DFT results

Q: What does MS1 give for Hf2V2SiGe [Cmmm] (remark: doubtful: it includes the strain energy of another functional's geometry)?
A: The energy relative to the Cmcm ordering is -0.964 meV/atom.

Task: estimate the DFT-PBEsol result for HgGeTeO6 [P312].
Answer: minimum optical phonon frequency ω_min at the Γ point (imaginary modes negative) 91.90 cm-1

Task: estimate the DFT-PBEsol result for SrCaF4 [P4/mmm] (-2% biaxial strain in the (001) plane).
Answer: directionally averaged hole effective mass (harmonic mean) 2.194 m₀, elastic strain energy 5.902 meV/atom and mean biaxial stress (tension positive) -3.314 GPa

Task: estimate the DFT-HSE06 result for MgAl2SiO6 [R3].
Answer: computed bandgap 8.0 eV

Task: estimate the DFT-HSE06 result for Bi2CN2O2 [P6_3/mmc].
Answer: computed minimum direct band gap 3.183 eV and directionally averaged hole effective mass (harmonic mean) 1.601 m₀

Q: What does DFT-r2SCAN give for Nb2C [P-3m1] (+1% biaxial strain in the (11-20) plane)?
A: The out-of-plane strain ε_⊥ for the (11-20) orientation is -0.631 %.

Task: estimate the DFT-PBEsol result for FeCoNi6B4 [Amm2] (at 8 GPa).
Answer: average DOS within approximately ±0.4 eV of the Fermi level 0.755 states/eV per atom, spin polarisation near the Fermi level -14.52 % and largest local magnetic moment (spin contribution) 1.515 μB

Task: estimate the DFT-HSE06 result for Zr2RhCo [R-3m].
Answer: formation energy from the elements -0.7 eV/atom

Task: estimate the DFT-r2SCAN result for PuSi3 [P4/mmm].
Answer: bulk modulus K 101 GPa

Task: estimate the SevenNet-l3i5 (machine-learned potential) result for TiWN [P4/nmm].
Answer: VRH shear modulus G 130.8 GPa, isotropic Young's modulus in the Voigt–Reuss–Hill (VRH) scheme 343.4 GPa, single-crystal elastic constant C11 428.7 GPa, single-crystal elastic constant C12 225.4 GPa, single-crystal elastic constant C13 213.9 GPa and single-crystal elastic constant C33 624.5 GPa

Task: estimate the PET-OMAD-S (machine-learned potential) result for BaNbSbO6 [P312].
Answer: single-crystal elastic constant C44 34.29 GPa, ν (Hill average) 0.307, polycrystalline longitudinal sound velocity 5.144 km s⁻¹, S-wave velocity of the polycrystalline material 2.715 km s⁻¹ and Θ_D (elastic) 360.5 K

Q: What does DFT-HSE06 give for Ta3Co4Ge4 [Immm]?
A: The computed bandgap is 0.0 eV.

Q: What does PET-OMat-S (machine-learned potential) give for La2ScAlSe6 [Fm-3m] (remark: without LO-TO splitting)?
A: The maximum zone-center phonon frequency (no LO-TO splitting) is 335 cm-1.

Q: What does DFT-HSE06 give for La2Cu3AlSn4 [P-4m2]?
A: The computed bandgap is 0.0 eV.

Q: What does DFT-HSE06 give for HgZn2Te3 [Cm] (Imm2 configuration)?
A: The computed bandgap is 1.3 eV.

Q: What does DFT-PBEsol give for BaLaBS4 [C2/m]?
A: The directionally averaged hole effective mass (harmonic mean) is 0.749 m₀.